DFT results

Q: What does r2SCAN give for ZnGa4Al5 intermetallic [Pmmm]?
A: The plasma frequency is 11.49 eV, the rms Fermi velocity is 15.1 ×10⁵ m/s, the resistivity times mean free path is 6.00 ×10⁻¹⁶ Ω m², the lowest plasma frequency is 11.43 eV, the highest plasma frequency is 11.52 eV and the resistivity times mean free path along best axis is 5.93 ×10⁻¹⁶ Ω m².

Task: estimate the r2SCAN result for Pd8AlSb2 [Immm].
Answer: plasma frequency 4.52 eV, rms Fermi velocity 6.54 ×10⁵ m/s, resistivity times mean free path 16.5 ×10⁻¹⁶ Ω m², lowest plasma frequency 3.84 eV, highest plasma frequency 5.14 eV and resistivity times mean free path along best axis 13.1 ×10⁻¹⁶ Ω m²

Q: What does r2SCAN give for LaRhCuGa2 [P4/nmm]?
A: The plasma frequency is 4.18 eV, the rms Fermi velocity is 5.03 ×10⁵ m/s, the resistivity times mean free path is 15.6 ×10⁻¹⁶ Ω m², the lowest plasma frequency is 3.76 eV, the highest plasma frequency is 4.37 eV and the resistivity times mean free path along best axis is 14.0 ×10⁻¹⁶ Ω m².

Q: What does r2SCAN give for ScRuPtAl [Pmmm]?
A: The plasma frequency is 3.24 eV, the rms Fermi velocity is 5.83 ×10⁵ m/s, the resistivity times mean free path is 29.7 ×10⁻¹⁶ Ω m², the lowest plasma frequency is 2.82 eV, the highest plasma frequency is 3.67 eV and the resistivity times mean free path along best axis is 25.8 ×10⁻¹⁶ Ω m².